crystal & space group & system & method & result \\
\hline
IrCo3La2As4 & P-4m2 & 193Ir Mössbauer spectrum & DFT-r2SCAN & Ir Mössbauer ΔEQ -0.63 mm/s; main component Vzz of the EFG tensor at Ir -4.10 ×10²¹ V/m²; iridium electric field gradient (EFG) asymmetry parameter 0.00 \\
In5Ir2Sc4 & P2/m & 193Ir Mössbauer spectrum & DFT-r2SCAN & Ir Mössbauer ΔEQ 3.60 mm/s; main component Vzz of the EFG tensor at Ir 23.3 ×10²¹ V/m²; iridium electric field gradient (EFG) asymmetry parameter 0.12 \\
ordered Cs1.5Rb0.5AuBi & Pm & 197Au Mössbauer spectrum & r2SCAN+rVV10 & Au Mössbauer ΔEQ -4.92 mm/s; main component Vzz of the EFG tensor at Au -46.1 ×10²¹ V/m²; gold electric field gradient (EFG) asymmetry parameter 0.18 \\
AuPt2PdBa6 & R3 & 197Au Mössbauer spectrum & DFT-r2SCAN & Au Mössbauer ΔEQ -0.56 mm/s; main component Vzz of the EFG tensor at Au -5.30 ×10²¹ V/m²; gold electric field gradient (EFG) asymmetry parameter 0.00 \\
AlIrCoY2 & Imm2 & 193Ir Mössbauer spectrum & DFT-r2SCAN & Ir Mössbauer ΔEQ -4.36 mm/s; main component Vzz of the EFG tensor at Ir -25.5 ×10²¹ V/m²; iridium electric field gradient (EFG) asymmetry parameter 0.82 \\
IrFe2Si & Immm & 193Ir Mössbauer spectrum & DFT-r2SCAN & Ir Mössbauer ΔEQ -1.86 mm/s; main component Vzz of the EFG tensor at Ir -11.0 ×10²¹ V/m²; iridium electric field gradient (EFG) asymmetry parameter 0.79 \\
SrIrPdGaSn & P4/nmm & 193Ir Mössbauer spectrum & DFT-r2SCAN & Ir Mössbauer ΔEQ 3.39 mm/s; main component Vzz of the EFG tensor at Ir 22.0 ×10²¹ V/m²; iridium electric field gradient (EFG) asymmetry parameter 0.00 \\
Ir2ZrHfLa & I-4m2 & 193Ir Mössbauer spectrum & DFT-r2SCAN & Ir Mössbauer ΔEQ -3.14 mm/s; main component Vzz of the EFG tensor at Ir -20.3 ×10²¹ V/m²; iridium electric field gradient (EFG) asymmetry parameter 0.12 \\
HfIr2Cu & P4/mmm & 193Ir Mössbauer spectrum & DFT-r2SCAN & Ir Mössbauer ΔEQ 2.04 mm/s; main component Vzz of the EFG tensor at Ir 12.3 ×10²¹ V/m²; iridium electric field gradient (EFG) asymmetry parameter 0.70 \\
VIrNiS4 & Imma & 193Ir Mössbauer spectrum & DFT-r2SCAN & Ir Mössbauer ΔEQ -1.08 mm/s; main component Vzz of the EFG tensor at Ir -7.00 ×10²¹ V/m²; iridium electric field gradient (EFG) asymmetry parameter 0.00 \\
AuPdF5 & P-1 & 197Au Mössbauer spectrum & DFT-r2SCAN & Au Mössbauer ΔEQ -1.87 mm/s; main component Vzz of the EFG tensor at Au -17.6 ×10²¹ V/m²; gold electric field gradient (EFG) asymmetry parameter 0.10 \\
Al3Au2IrTiHf2 & Amm2 & 193Ir Mössbauer spectrum & DFT-r2SCAN & Ir Mössbauer ΔEQ -2.19 mm/s; main component Vzz of the EFG tensor at Ir -14.1 ×10²¹ V/m²; iridium electric field gradient (EFG) asymmetry parameter 0.21 \\